Simulation summary

MnP-type nickel monogermanide / DFT-r2SCAN / ρ(300 K) 11 μΩ-cm [measured: NiGe (Pnma): resistivity 15 μΩ cm (film)]
Ta4CN [C2/m] / DFT-r2SCAN / ρ(300 K) 17 μΩ-cm